First-principles data

According to r2SCAN+rVV10//rev-vdW-DF2, *SiCl3N(CH3)2 → *SiCl2N(CH3)2 + *Cl on t-WSi2(112) (tetragonal phase, Si-terminated) (remark: not checked against measurements) has a surface reaction energy ΔE, each adsorbate in its own cell of -1.61 eV.
At the ωB97M-V/SMD//B3LYP-D4 level, the second transition state in the aqueous cleavage of the Si-O bond of SiF3-OSiH3 (a cluster model of SiO2) by acid hydrolysis with H3O⁺ (3 further explicit waters, etchant at 1 mol/L, associative path; at this point: H transfer) shows a Si-O Wiberg bond order (bond to the leaving group) of 0.70, an intrinsic atomic orbital (IAO) charge on the Si center of 2.03 e and an IAO charge on the leaving O of -1.03 e.
According to r²SCAN, a Cl substitutional on C adjacent to an interstitial O atom in 4H-silicon carbide (4H polytype, charge +3, C1 symmetry, atom: the defect's O, with 1 C and 1 Si as neighbours) (remark: the structure may be metastable in r2SCAN) has an angle at the oxygen atom between its bonds to C and Si of 126 degrees.
At the r2SCAN+rVV10 level, the reaction OH* + CF3C2H4SH → C3H4F3S* + H2O on model SiOCH: methylated a-SiO2, 2.8 Si-CH3 nm⁻², 1.4 OH nm⁻² (1.45 nm² surface unit cell) (remark: this method missed its lab check on barriers; one patch of a glass that a learned potential made; the slab may have a lower form) shows an activation energy Ea referenced to the adsorbed state of 1.67 eV and a saddle-point energy relative to the isolated reactants of 0.93 eV.
According to r2SCAN + Boltzmann transport with a constant relaxation time, Ge6La2Zn3 [#63] (relaxed using the r2SCAN functional, c the shortest axis and b the longest) (remark: this method missed its lab check on Hall coefficients for a constant mean free path; so anisotropic that a polycrystal's value can lie far from the mean) has an ordinary Hall coefficient R0 at 295 K in a weak field parallel to a (negative for electron-like carriers) of -10.3 ×10⁻¹⁰ m³/C, an initial slope dρ_H/dB of the ordinary Hall resistivity for B ∥ b at 295 K (negative if electron-like) of 11.1 ×10⁻¹⁰ m³/C, an ordinary weak-field Hall coefficient at 295 K with the field along the c axis (negative for electron-like carriers) of -17.5 ×10⁻¹⁰ m³/C and an orientationally averaged weak-field ordinary Hall coefficient at 295 K of -5.57 ×10⁻¹⁰ m³/C.
At the transition-state theory on rev-vdW-DF2//r2SCAN+rVV10 level, the etch step (*Si)2(*SiH)SiCl + Cl2(g) → (*Si)2SiCl2 + *SiHCl (Cl2 breaking the Si-Si dimer bond) on mono-H-terminated Si(100)-(2×1) (one H bonded to each dimer atom) (surface unit cell of 1.18 nm²) (remark: r2SCAN+rVV10 missed its lab check on barriers; a lower path may exist) shows a base-10 logarithm of the forward rate per unoccupied site in s⁻¹, from the gas at 1 Torr, 25 °C of 1.6, a base-10 logarithm of the forward rate per unoccupied site in s⁻¹, from the gas at 1 Torr, 250 °C of 2.1, a base-10 logarithm of the forward rate per unoccupied site in s⁻¹, from the gas at 1 Torr, 600 °C of 2.5, a log10 k_ads→TS (s⁻¹) at 25 °C, adsorbed state as reactant of 7.1, a log10 k_ads→TS (s⁻¹) at 250 °C, adsorbed state as reactant of 9.3 and a log10 k_ads→TS (s⁻¹) at 600 °C, adsorbed state as reactant of 10.5.
According to r²SCAN, the Σ3 (111)[1-10] symmetric tilt grain boundary in bcc Fe (remark: r2SCAN probably overstates its magnetism; a lower structure may exist) has a smallest Fe-Fe interatomic spacing of 2.26 Å.
According to r2SCAN + T-matrix and Boltzmann transport, a Cd substitutional on In in indium(III) phosphide ([defect] = 1×10²⁰ cm⁻³, q = -1, ignoring scattering from mobile carriers) (remark: this method missed its lab check on dopants that give free carriers) has a lattice thermal conductivity κL at 300 K in the mass-only approximation for defect scattering of 64.1 W/mK.
At the HSE06 level, Sn-for-Ga substitution with extra F near the interface of a-SiO2 capping a-InGaZnO4 (model 2) (distance from interface 1 into the amorphous InGaZnO4: 3.9 Å) (remark: one site in one model; not checked against measurements) shows a ΔE of the passivation reaction with F2 molecules as reference, EF = midgap of a-InGaZnO4 (ΔE < 0 exothermic) of -1.18 eV and a reaction energy for passivating the defect with HF and liberating 1/2 H2, Fermi level at the middle of the amorphous InGaZnO4 band gap (exothermic negative) of 1.73 eV.
At the B3LYP-D4/C-PCM level, the first intermediate in the aqueous cleavage of the Si-Si bond of Si(OH)3-SiH2OH (a cluster model of silicon) by F⁻ (3 further explicit waters, etchant at 1 mol/L, associative path; at this point: adduct) shows a r(Si–Si_leaving) of 2.350 Å, an interatomic distance between Si and F in the new bond of 1.811 Å and an angle θ between the newly formed bond and the bond to the leaving group (LG) of 81 degrees.
At the ωB97X-D3(BJ) level, the prereaction complex for HfCl4(g) + SiF(OSiH3)3(g) → HfCl3F(g) + SiCl(OSiH3)3(g) (singlet; second reactant: a molecular model of a fluoride; surface modeled: silica) shows a d(Si–Cl) for the bond formed by the reaction of 3.51 Å and a Si–Cl Mayer BO (bond made in the reaction) of 0.04.
According to HSE06, interstitial As in alpha-quartz GeO2 [P3121] has a nearest-neighbor As-O distance (charge state +5) of 1.67 Å, a nearest-neighbor As-O distance (charge state +3) of 1.73 Å, a nearest-neighbor As-O distance (charge state +1) of 1.78 Å and a nearest-neighbor As-O distance (charge state -1) of 1.79 Å.